Relaxed structures from a DFT study of the P vacancy at the perfect screw dislocation in InP (F-43m)

They can include metastable forms and reference structures, such as a clean host or a free molecule. Learned potentials proposed many of the starting structures, and made any amorphous part.

The defect in the dipole's cell (In288P287, net moment 1 μB), relaxed in r2SCAN:
575
Lattice="22.1075 -20.4519 2.0873 21.4886 20.4519 -2.0897 0 0 16.707" pbc="T T T"
In 31.32 10.628 -1.02
P 14.381 9.762 -0.846
P 28.905 9.802 -0.807
In 14.385 7.199 -0.728
In 16.795 10.603 -0.654
P 26.504 6.406 -0.605
P 21.648 9.802 -0.572
In 24.059 10.67 -0.611
P 16.791 13.16 -0.63
In 26.461 14.099 -0.636
P 19.252 6.377 -0.548
In 21.661 7.244 -0.521
P 24.049 13.23 -0.539
In 19.199 14.024 -0.519
In 19.285 3.824 -0.383
P 19.176 16.579 -0.356
In 21.577 17.459 -0.324
In 35.067 0.334 -0.036
In 42.37 0.416 0.03
P 21.491 20.005 -0.017
In 6.021 0.495 0.111
In 31.342 0.517 0.278
P 26.755 -3.803 0.404
In 14.696 -3.075 0.412
P 5.918 3.035 0.417
In 29.168 -2.92 0.494
In 37.414 3.762 0.476
P 12.346 -4.051 0.739
P 35.026 2.857 0.701
In 8.327 3.85 0.677
P 31.629 -7.199 0.84
In 12.282 -6.57 0.821
P 8.329 6.417 0.778
In 32.554 7.235 0.938
P 10.746 9.785 1.001
P 32.552 9.796 1.039
In 10.745 7.22 1.121
P 9.836 -7.262 1.186
In 34.02 -6.318 1.18
P 33.984 -3.73 1.24
In 13.168 10.605 1.218
In 30.119 3.976 1.348
P 30.116 6.506 1.265
In 27.701 10.679 1.314
P 13.232 2.895 1.374
P 15.61 6.354 1.399
P 27.699 13.246 1.411
P 11.152 -0.614 1.523
In 18.024 7.208 1.522
In 25.293 7.268 1.488
P 18.013 9.767 1.451
P 25.284 9.828 1.462
In 20.424 10.631 1.516
In 15.574 14.002 1.452
P 4.941 -3.792 1.648
In 36.42 -3.03 1.626
In 7.339 -2.882 1.568
In 15.627 3.792 1.575
P 22.882 6.4 1.571
P 20.411 13.189 1.569
In 22.82 14.058 1.568
P 20.502 2.966 1.736
P 27.745 3.014 1.652
In 22.905 3.843 1.729
P 22.784 16.612 1.748
P 36.305 -0.488 2.046
In 13.462 0.385 2.003
In 27.722 0.451 2.011
P 18.208 -0.462 2.111
P 25.346 -0.418 2.076
In 20.603 0.422 2.06
In 38.719 0.395 2.112
In 2.382 0.451 2.09
P 7.234 -0.36 2.178
P 20.807 -17.488 2.409
In 23.209 -16.602 2.416
P 23.1 -3.837 2.386
In 18.28 -3.012 2.383
In 25.503 -2.955 2.437
P 15.882 -3.891 2.526
P 38.667 2.933 2.518
In 4.719 3.874 2.523
P 23.182 -14.046 2.566
In 18.335 -13.255 2.613
In 25.59 -13.176 2.643
In 20.737 -9.823 2.614
P 20.726 -7.265 2.557
In 23.132 -6.39 2.561
P 15.927 -14.127 2.725
P 18.329 -10.696 2.672
P 25.588 -10.616 2.667
P 28.002 -7.178 2.711
In 15.892 -6.447 2.667
P 30.456 -3.748 2.69
In 11.037 -3.022 2.699
In 27.996 -9.737 2.806
P 9.552 3.122 2.837
In 13.486 -9.855 2.893
P 13.488 -7.301 2.925
In 30.422 -6.32 2.888
In 33.79 3.798 2.86
P 33.787 6.362 2.974
In 9.483 0.586 3.09
P 35.277 -7.292 3.245
In 31.273 0.614 3.16
In 31.332 10.672 3.165
In 8.627 -6.339 3.318
P 11.982 6.349 3.261
In 32.844 -2.993 3.435
P 31.354 3.152 3.412
In 11.988 3.778 3.388
In 28.901 7.308 3.392
P 14.377 9.769 3.357
P 28.908 9.861 3.398
P 8.663 -3.764 3.518
In 14.392 7.206 3.461
In 16.794 10.607 3.527
In 26.464 14.081 3.534
P 19.245 6.359 3.628
P 26.499 6.438 3.582
P 21.647 9.79 3.602
In 24.06 10.658 3.565
P 16.784 13.166 3.557
P 24.051 13.216 3.633
P 37.68 -3.895 3.684
P 16.855 2.929 3.715
In 26.517 3.882 3.714
In 21.656 7.232 3.652
In 19.194 14.031 3.664
In 3.699 -2.959 3.784
In 40.077 -3.02 3.834
P 24.12 3.003 3.839
In 19.268 3.801 3.797
P 19.161 16.587 3.836
In 21.564 17.467 3.864
P 40.007 -0.471 4.136
P 29.04 -0.345 4.102
In 16.904 0.39 4.137
In 24.19 0.458 4.15
P 3.528 -0.423 4.172
P 21.813 -0.442 4.166
In 42.395 0.417 4.179
P 21.454 20.013 4.186
P 14.463 -0.482 4.25
In 35.281 0.389 4.257
In 5.902 0.45 4.254
P 24.426 -17.455 4.485
In 19.584 -16.645 4.525
P 19.494 -3.871 4.48
In 21.892 -2.989 4.454
In 19.519 -6.424 4.643
P 26.739 -3.785 4.571
In 14.634 -3.028 4.589
In 29.137 -2.874 4.646
P 5.941 3.014 4.597
P 19.559 -14.088 4.684
P 26.801 -14.023 4.737
In 21.966 -13.21 4.662
P 21.956 -10.652 4.705
In 24.366 -9.779 4.742
P 17.115 -7.298 4.74
P 24.356 -7.22 4.669
P 32.966 -0.606 4.663
In 37.444 3.786 4.655
In 14.717 -13.273 4.847
In 17.122 -9.853 4.775
In 26.766 -6.344 4.763
In 29.209 -13.17 4.92
P 14.717 -10.72 4.936
P 29.206 -10.615 4.91
P 12.194 -3.775 4.89
P 35.047 2.899 4.857
In 8.324 3.961 4.899
P 31.63 -7.248 5.016
In 12.231 -6.368 4.992
P 8.314 6.494 4.969
In 31.626 -9.806 5.137
In 32.549 7.225 5.104
P 10.748 9.79 5.183
P 32.549 9.787 5.211
In 10.752 7.229 5.297
P 9.834 -7.213 5.371
In 34.079 -6.558 5.353
P 34.143 -4.04 5.395
In 13.168 10.599 5.441
In 30.114 3.893 5.532
P 30.125 6.448 5.453
In 27.685 10.689 5.516
P 13.214 2.832 5.588
P 15.605 6.326 5.582
P 18.015 9.756 5.625
P 25.275 9.826 5.648
P 27.679 13.245 5.604
In 7.364 -2.929 5.718
In 18.018 7.195 5.697
In 25.283 7.268 5.68
In 20.427 10.627 5.689
P 20.422 13.186 5.74
In 15.573 13.991 5.65
In 22.832 14.061 5.74
P 4.953 -3.814 5.816
In 36.489 -3.081 5.796
P 27.72 3.046 5.826
In 15.614 3.758 5.766
P 22.875 6.402 5.753
P 20.502 2.966 5.913
In 22.904 3.848 5.912
P 22.806 16.618 5.914
In 9.459 0.55 6.043
In 27.802 0.508 6.139
P 18.204 -0.473 6.212
P 36.562 -0.545 6.225
In 20.592 0.419 6.211
P 7.12 -0.421 6.304
P 25.414 -0.4 6.26
In 2.363 0.448 6.309
In 38.894 0.394 6.288
In 13.358 0.348 6.437
In 18.268 -3.019 6.543
P 20.811 -17.49 6.584
In 23.209 -16.608 6.588
P 23.106 -3.829 6.571
In 25.507 -2.944 6.617
P 23.184 -14.052 6.742
P 20.73 -7.258 6.741
In 23.137 -6.385 6.742
P 15.872 -3.905 6.659
P 38.693 2.923 6.687
In 4.713 3.871 6.676
In 18.343 -13.244 6.792
In 25.59 -13.179 6.821
P 25.579 -10.623 6.843
In 20.741 -9.816 6.795
In 15.89 -6.46 6.827
P 30.388 -3.804 6.823
P 15.935 -14.11 6.912
P 18.333 -10.687 6.857
P 27.979 -7.21 6.879
P 32.975 -0.646 6.914
In 13.482 -9.86 7.028
In 27.992 -9.768 6.977
P 13.477 -7.303 7.022
In 30.393 -6.364 7.044
P 9.542 2.987 6.968
In 33.777 3.783 7.024
In 11.041 -3.129 7.133
P 33.772 6.347 7.145
In 31.32 10.637 7.345
In 32.828 -3.167 7.358
P 11.968 6.347 7.436
P 35.269 -7.298 7.513
In 8.606 -6.356 7.516
In 11.94 3.78 7.541
P 14.388 9.741 7.547
P 11.152 -0.612 7.614
P 31.356 3.041 7.589
In 14.388 7.182 7.642
In 28.906 7.267 7.571
P 28.901 9.824 7.578
P 8.613 -3.797 7.735
In 16.802 10.592 7.706
In 24.059 10.671 7.747
P 16.802 13.148 7.735
In 26.463 14.1 7.723
P 19.252 6.376 7.808
P 26.496 6.423 7.768
In 21.66 7.245 7.834
P 21.649 9.802 7.783
P 24.051 13.23 7.816
In 19.207 14.019 7.838
P 37.658 -3.906 7.912
In 3.721 -2.946 7.95
P 16.886 2.939 7.9
In 26.519 3.869 7.929
In 40.055 -3.029 8.036
P 24.117 2.997 8.022
In 19.284 3.824 7.974
P 19.185 16.573 8.005
In 21.584 17.456 8.032
In 35.134 0.329 8.182
P 3.622 -0.406 8.347
P 21.794 -0.433 8.341
P 28.902 -0.434 8.322
In 17.104 0.41 8.312
In 24.196 0.451 8.325
In 31.203 0.583 8.253
P 21.492 20.002 8.342
P 14.772 -0.531 8.403
P 39.964 -0.486 8.404
In 42.355 0.411 8.401
In 6.022 0.495 8.466
In 21.879 -2.982 8.631
P 24.416 -17.453 8.667
In 19.598 -16.635 8.702
P 19.476 -3.863 8.654
P 26.726 -3.808 8.746
In 21.97 -13.212 8.837
P 24.352 -7.23 8.848
In 19.506 -6.42 8.82
In 14.698 -3.073 8.768
P 5.919 3.035 8.773
In 37.418 3.742 8.808
P 19.564 -14.084 8.861
P 26.803 -14.023 8.916
P 21.957 -10.656 8.883
In 24.365 -9.786 8.922
P 17.097 -7.29 8.92
In 26.76 -6.362 8.939
In 29.141 -2.963 8.85
In 14.7 -13.259 9.024
In 17.106 -9.851 8.954
P 35.016 2.816 8.989
In 8.327 3.853 9.032
In 29.205 -13.149 9.131
P 14.689 -10.696 9.112
P 29.207 -10.596 9.099
P 12.347 -4.049 9.095
P 8.33 6.421 9.134
P 31.617 -7.224 9.187
In 12.284 -6.568 9.179
In 31.634 -9.789 9.317
In 32.555 7.206 9.291
P 10.745 9.792 9.36
P 32.549 9.77 9.394
P 9.837 -7.256 9.546
In 34.014 -6.381 9.541
In 10.746 7.225 9.477
P 33.975 -3.796 9.579
P 30.137 6.412 9.635
In 13.161 10.625 9.591
P 13.231 2.895 9.731
In 30.156 3.861 9.738
In 27.696 10.687 9.691
P 15.612 6.349 9.767
P 18.017 9.763 9.811
P 25.28 9.833 9.824
P 27.697 13.252 9.775
In 15.577 14.006 9.804
In 7.341 -2.88 9.923
P 11.152 -0.614 9.877
In 15.627 3.788 9.935
P 22.876 6.401 9.931
In 18.025 7.205 9.879
In 25.283 7.274 9.858
In 20.427 10.63 9.872
P 20.416 13.187 9.926
In 22.823 14.059 9.924
P 4.944 -3.791 10.003
In 36.4 -3.048 9.981
P 27.751 3.001 10.011
P 20.499 2.964 10.094
In 22.901 3.846 10.094
P 22.79 16.612 10.103
P 36.169 -0.503 10.414
P 25.398 -0.416 10.45
In 13.46 0.386 10.358
In 20.602 0.42 10.424
In 2.382 0.452 10.444
In 27.788 0.455 10.433
P 18.207 -0.465 10.469
P 7.238 -0.358 10.531
In 38.647 0.366 10.48
P 23.101 -3.838 10.742
In 18.28 -3.016 10.74
P 20.802 -17.492 10.771
In 23.205 -16.605 10.774
In 25.505 -2.959 10.801
P 23.179 -14.05 10.923
P 20.723 -7.269 10.912
In 23.131 -6.392 10.918
P 15.882 -3.897 10.882
P 38.633 2.909 10.873
In 4.72 3.879 10.878
In 18.327 -13.266 10.966
In 25.587 -13.18 10.998
P 18.323 -10.706 11.026
P 25.584 -10.62 11.022
In 20.732 -9.828 10.969
In 15.89 -6.453 11.022
P 30.398 -3.774 11.017
P 15.916 -14.147 11.072
P 27.991 -7.184 11.061
In 11.036 -3.021 11.055
In 13.482 -9.869 11.247
In 27.992 -9.742 11.159
In 30.414 -6.339 11.235
P 9.555 3.127 11.192
In 33.76 3.718 11.168
P 13.486 -7.313 11.281
P 33.771 6.29 11.319
In 9.486 0.591 11.444
In 31.567 0.135 11.472
In 31.33 10.653 11.519
P 35.267 -7.263 11.628
In 32.728 -2.725 11.563
P 11.983 6.357 11.617
In 8.626 -6.338 11.678
P 31.416 2.782 11.705
In 11.989 3.784 11.743
In 28.92 7.255 11.748
P 14.375 9.786 11.719
In 14.389 7.219 11.82
P 28.913 9.819 11.751
P 8.663 -3.763 11.874
P 26.502 6.424 11.937
In 16.795 10.615 11.882
In 24.054 10.662 11.924
P 16.783 13.173 11.911
In 26.459 14.09 11.892
P 37.671 -3.892 12.037
P 19.243 6.357 11.985
In 21.65 7.234 12.01
P 21.645 9.792 11.959
P 24.049 13.22 11.991
In 19.194 14.032 12.017
In 3.703 -2.955 12.137
P 16.854 2.923 12.071
In 26.526 3.868 12.083
In 40.072 -3.024 12.189
P 24.125 2.994 12.193
In 19.264 3.8 12.153
P 19.163 16.588 12.187
In 21.565 17.468 12.214
P 39.984 -0.475 12.483
P 3.536 -0.42 12.523
P 21.826 -0.445 12.52
P 29.172 -0.386 12.471
In 16.898 0.385 12.492
In 24.211 0.447 12.515
In 42.379 0.416 12.527
P 21.459 20.015 12.524
P 14.458 -0.487 12.604
In 5.908 0.456 12.606
In 35.265 0.426 12.713
P 24.427 -17.453 12.842
P 19.495 -3.877 12.835
In 21.895 -2.993 12.813
In 19.561 -16.661 12.88
P 26.734 -3.8 12.932
In 14.631 -3.034 12.943
P 19.544 -14.102 13.039
In 21.954 -13.22 13.017
P 24.354 -7.227 13.025
In 19.514 -6.432 12.998
In 29.135 -2.91 13.027
P 5.947 3.019 12.95
In 37.414 3.757 13.017
P 26.807 -14.016 13.092
P 21.949 -10.661 13.06
In 17.109 -9.871 13.129
In 24.36 -9.785 13.098
P 17.11 -7.313 13.094
In 26.765 -6.354 13.123
In 14.698 -13.311 13.198
P 12.192 -3.783 13.244
P 34.973 2.907 13.238
In 29.214 -13.155 13.275
P 14.705 -10.753 13.289
P 29.216 -10.597 13.263
In 12.227 -6.378 13.347
In 8.329 3.972 13.252
P 8.319 6.506 13.322
P 31.63 -7.206 13.367
In 31.635 -9.77 13.492
In 32.541 7.179 13.455
P 10.748 9.817 13.535
P 34.029 -3.781 13.635
In 10.756 7.251 13.649
P 32.544 9.75 13.558
P 9.831 -7.229 13.725
In 34.035 -6.348 13.654
P 30.149 6.305 13.768
In 13.151 10.682 13.768
P 13.214 2.832 13.941
In 30.187 3.705 13.861
P 15.606 6.326 13.932
In 27.686 10.683 13.854
In 25.281 7.262 14.029
P 18.014 9.76 13.978
P 25.275 9.822 13.998
In 20.425 10.63 14.045
P 27.678 13.24 13.951
In 15.562 14.017 13.993
In 36.445 -3.053 14.122
In 7.364 -2.926 14.073
In 15.613 3.759 14.119
P 22.873 6.399 14.104
In 18.018 7.199 14.051
P 20.419 13.189 14.095
In 22.828 14.064 14.095
P 4.952 -3.807 14.172
P 27.743 2.998 14.166
P 20.501 2.963 14.264
In 22.904 3.845 14.26
P 22.803 16.621 14.267
In 9.461 0.554 14.397
In 27.886 0.465 14.52
P 18.201 -0.479 14.562
P 36.518 -0.543 14.645
P 25.463 -0.407 14.604
In 20.587 0.415 14.555
In 38.866 0.389 14.633
P 7.122 -0.418 14.657
In 2.367 0.452 14.654
In 13.356 0.348 14.79
P 20.799 -17.492 14.938
In 23.202 -16.608 14.941
P 23.113 -3.832 14.929
In 18.265 -3.025 14.896
P 15.869 -3.913 15.012
In 25.518 -2.947 14.984
P 38.673 2.919 15.049
In 4.715 3.876 15.027
P 23.184 -14.052 15.094
In 18.325 -13.262 15.147
In 20.733 -9.824 15.149
P 20.728 -7.265 15.096
In 23.137 -6.389 15.098
In 25.592 -13.173 15.174
P 18.323 -10.701 15.211
P 25.588 -10.616 15.196
P 28.003 -7.189 15.236
In 15.884 -6.469 15.179
P 30.445 -3.75 15.19
P 15.911 -14.135 15.27
In 28.002 -9.749 15.331
P 9.544 2.992 15.32
In 13.473 -9.88 15.381
P 13.472 -7.32 15.374
In 30.416 -6.307 15.409
P 33.025 -0.377 15.358
In 11.039 -3.13 15.485
In 33.706 3.772 15.475
P 33.767 6.342 15.511
In 32.856 -2.87 15.713
P 35.234 -7.195 15.812
P 11.968 6.353 15.784
In 8.604 -6.36 15.866
In 11.942 3.785 15.891
In 28.918 7.238 15.861
P 11.151 -0.613 15.967
P 31.324 2.971 16.015
P 8.611 -3.8 16.087
P 37.64 -3.885 16.237
In 3.718 -2.942 16.304
P 16.887 2.938 16.25
In 26.532 3.849 16.263
In 40.045 -3.022 16.377
P 24.121 2.992 16.362
In 24.191 0.444 16.641
P 39.985 -0.479 16.731
P 3.62 -0.403 16.698
P 21.788 -0.436 16.681
P 28.97 -0.406 16.69
In 17.104 0.409 16.661
P 14.772 -0.533 16.754
P 24.418 -17.45 17.016
P 19.474 -3.865 17.007
In 21.877 -2.984 16.981
In 19.582 -16.639 17.057
P 19.56 -14.086 17.214
In 21.967 -13.212 17.189
P 21.959 -10.656 17.234
P 24.361 -7.227 17.202
In 19.504 -6.421 17.173
P 26.807 -14.017 17.268
In 17.102 -9.853 17.307
In 24.368 -9.783 17.274
P 17.096 -7.292 17.272
In 26.771 -6.355 17.295
In 14.691 -13.264 17.388
In 29.209 -13.14 17.484
P 14.687 -10.699 17.466
P 29.214 -10.585 17.453
In 31.638 -9.766 17.674
